| Compound | System | Theory | Remark | Result |
|---|---|---|---|---|
| butanal adsorbed on hydroxylated anatase TiO2(001), with 4.7 terminal OH per nm² | coverage 0.78 per nm², intact | r2SCAN+rVV10 | the real surface's reconstruction is left out; at best metastable, as a reacted form is lower in r2SCAN+rVV10; a bond of the surface opens | deformation energy of the surface 3.33 eV; adsorbate deformation energy 1.71 eV; interaction energy of the deformed adsorbate and surface -5.89 eV; E$_{ads}$,nl (nonlocal dispersion part of the adsorption energy) -0.38 eV |
| SF$_6$-adsorbed hydroxylated m-HfO$_2$ (-111) surface, 2.3 bridging and 2.3 terminal OH groups/nm² | coverage 0.76 per nm², intact | r2SCAN+rVV10 | - | deformation energy of the surface 0.01 eV; adsorbate deformation energy 0.02 eV; interaction energy of the deformed adsorbate and surface -0.48 eV; E$_{ads}$,nl (nonlocal dispersion part of the adsorption energy) -0.29 eV |
| Hf(OtBu)4 adsorbed on Ru(0001), with a full layer of H in fcc hollows | coverage 0.63 per nm², intact | r2SCAN+rVV10 | - | deformation energy of the surface 0.00 eV; adsorbate deformation energy 0.01 eV; interaction energy of the deformed adsorbate and surface -1.04 eV; E$_{ads}$,nl (nonlocal dispersion part of the adsorption energy) -0.90 eV |
| atomic N adsorbed on fluorinated β-Ga2O3(010), with 2.9 terminal F and 8.7 bridging F per nm² | coverage 0.73 per nm² | r2SCAN+rVV10 | the surface is metastable, as it has a lower form; a bond of the surface opens | deformation energy of the surface 3.43 eV; interaction energy of the deformed adsorbate and surface -4.61 eV; E$_{ads}$,nl (nonlocal dispersion part of the adsorption energy) -0.08 eV; change in vibrational zero-point energy (ZPE) due to adsorption 0.11 eV; highest harmonic wavenumber of the adsorbate 1101 1/cm |
| GaF3 adsorbed on bare Cu(111) | coverage 1.14 per nm², intact | r2SCAN+rVV10 | - | deformation energy of the surface 0.07 eV; adsorbate deformation energy 1.56 eV; interaction energy of the deformed adsorbate and surface -3.45 eV; E$_{ads}$,nl (nonlocal dispersion part of the adsorption energy) -0.30 eV; change in vibrational zero-point energy (ZPE) due to adsorption 0.01 eV; highest harmonic wavenumber of the adsorbate 683 1/cm |
| adsorbed Mo(C$_6$H$_6$)$_2$ on bare Mo(110) | coverage 0.89 per nm², intact | r2SCAN+rVV10 | partly dissociated, with a bond stretched by over 18%; at best metastable, as a reacted form is lower in r2SCAN+rVV10 | deformation energy of the surface 0.62 eV; adsorbate deformation energy 6.33 eV; interaction energy of the deformed adsorbate and surface -10.30 eV; E$_{ads}$,nl (nonlocal dispersion part of the adsorption energy) -1.21 eV |
| OH on TiN(111) with θ(O) = 1 ML in the next N lattice positions and θ(H) = 1/3 ML on top of the O | coverage 1.08 per nm², intact | r2SCAN+rVV10 | an idealized termination; at best metastable, as a reacted form is lower in r2SCAN+rVV10; a bond of the surface opens | deformation energy of the surface 2.64 eV; adsorbate deformation energy 0.01 eV; interaction energy of the deformed adsorbate and surface -5.69 eV; E$_{ads}$,nl (nonlocal dispersion part of the adsorption energy) 0.03 eV; change in vibrational zero-point energy (ZPE) due to adsorption 0.11 eV; highest harmonic wavenumber of the adsorbate 3851 1/cm |
| atomic O adsorbed on α-cristobalite SiO2(101) with 4.9 NH2 per nm² | coverage 0.61 per nm² | r2SCAN+rVV10 | the surface is metastable, as it has a lower form; at best metastable, as a reacted form is lower in r2SCAN+rVV10 | deformation energy of the surface 0.54 eV; interaction energy of the deformed adsorbate and surface -2.59 eV; E$_{ads}$,nl (nonlocal dispersion part of the adsorption energy) -0.09 eV; change in vibrational zero-point energy (ZPE) due to adsorption 0.08 eV; highest harmonic wavenumber of the adsorbate 1016 1/cm |
| Si$_2$Cl$_6$ adsorbed on CH$_3$-terminated Si(111), with one CH$_3$ on each top Si atom | coverage 0.87 per nm², intact | r2SCAN+rVV10 | - | deformation energy of the surface 0.00 eV; adsorbate deformation energy 0.07 eV; interaction energy of the deformed adsorbate and surface -0.47 eV; E$_{ads}$,nl (nonlocal dispersion part of the adsorption energy) -0.34 eV |
| TiI4(ads) on freestanding ML-MoS2 | coverage 0.72 per nm², intact | r2SCAN+rVV10 | - | deformation energy of the surface 0.00 eV; adsorbate deformation energy 0.00 eV; interaction energy of the deformed adsorbate and surface -0.56 eV; E$_{ads}$,nl (nonlocal dispersion part of the adsorption energy) -0.45 eV; change in vibrational zero-point energy (ZPE) due to adsorption 0.01 eV; highest harmonic wavenumber of the adsorbate 330 1/cm |
| SiH2(NEt2)2 adsorbed on bare AlN(10-10) | coverage 0.59 per nm², intact | r2SCAN+rVV10 | partly dissociated, with a bond stretched by over 18% | deformation energy of the surface 0.95 eV; adsorbate deformation energy 4.92 eV; interaction energy of the deformed adsorbate and surface -10.40 eV; E$_{ads}$,nl (nonlocal dispersion part of the adsorption energy) -0.87 eV |
| MeSH adsorbed on amorphous Si3N4 with 4.3 NH2 and 4.3 NH per nm² | coverage 0.86 per nm², intact | r2SCAN+rVV10 | one small patch, and a learned potential made the glass; the surface is metastable, as it has a lower form | deformation energy of the surface 0.03 eV; adsorbate deformation energy 0.02 eV; interaction energy of the deformed adsorbate and surface -0.66 eV; E$_{ads}$,nl (nonlocal dispersion part of the adsorption energy) -0.24 eV; change in vibrational zero-point energy (ZPE) due to adsorption 0.03 eV; highest harmonic wavenumber of the adsorbate 3131 1/cm |
| PF$_5$ on hydroxylated α-Al$_2$O$_3$(0001) with 15.3 bridging OH per nm² | coverage 0.73 per nm², intact | r2SCAN+rVV10 | at best metastable, as a reacted form is lower in r2SCAN+rVV10; a bond of the surface opens | deformation energy of the surface 1.26 eV; adsorbate deformation energy 1.76 eV; interaction energy of the deformed adsorbate and surface -4.29 eV; E$_{ads}$,nl (nonlocal dispersion part of the adsorption energy) -0.31 eV; change in vibrational zero-point energy (ZPE) due to adsorption 0.03 eV; highest harmonic wavenumber of the adsorbate 861 1/cm |
| N2O adsorbed on 4H-SiC(0001), with one OH on each top Si atom | coverage 1.02 per nm², intact | r2SCAN+rVV10 | an idealized termination | deformation energy of the surface 0.02 eV; adsorbate deformation energy 0.00 eV; interaction energy of the deformed adsorbate and surface -0.25 eV; E$_{ads}$,nl (nonlocal dispersion part of the adsorption energy) -0.13 eV; change in vibrational zero-point energy (ZPE) due to adsorption 0.02 eV; highest harmonic wavenumber of the adsorbate 2346 1/cm |
| adsorbed H$_2$ on a hydroxylated rutile SnO$_2$(110) slab with 4.7 terminal OH and 4.7 bridging OH per square nanometre | coverage 0.78 per nm², intact | r2SCAN+rVV10 | - | deformation energy of the surface 0.00 eV; adsorbate deformation energy 0.00 eV; interaction energy of the deformed adsorbate and surface -0.07 eV; E$_{ads}$,nl (nonlocal dispersion part of the adsorption energy) -0.05 eV; change in vibrational zero-point energy (ZPE) due to adsorption 0.05 eV; highest harmonic wavenumber of the adsorbate 4382 1/cm |
| adsorbed TaF$_5$ on bare W(110) | coverage 0.88 per nm², intact | r2SCAN+rVV10 | at best metastable, as a reacted form is lower in r2SCAN+rVV10 | deformation energy of the surface 0.32 eV; adsorbate deformation energy 2.13 eV; interaction energy of the deformed adsorbate and surface -4.68 eV; E$_{ads}$,nl (nonlocal dispersion part of the adsorption energy) -0.55 eV; change in vibrational zero-point energy (ZPE) due to adsorption 0.00 eV; highest harmonic wavenumber of the adsorbate 626 1/cm |
| pyrrole adsorbed on bare NiSi(010), in the setting Pnma, whose b is the shortest axis | coverage 0.89 per nm², intact | r2SCAN+rVV10 | the thin slab distorts; the surface is metastable, as it has a lower form | deformation energy of the surface 0.64 eV; adsorbate deformation energy 3.80 eV; interaction energy of the deformed adsorbate and surface -6.29 eV; E$_{ads}$,nl (nonlocal dispersion part of the adsorption energy) -0.50 eV |
| adsorbed H$_2$O on bare Ir(111) | coverage 0.98 per nm², intact | r2SCAN+rVV10 | - | deformation energy of the surface 0.03 eV; adsorbate deformation energy 0.01 eV; interaction energy of the deformed adsorbate and surface -0.69 eV; E$_{ads}$,nl (nonlocal dispersion part of the adsorption energy) -0.17 eV; change in vibrational zero-point energy (ZPE) due to adsorption 0.08 eV; highest harmonic wavenumber of the adsorbate 3745 1/cm |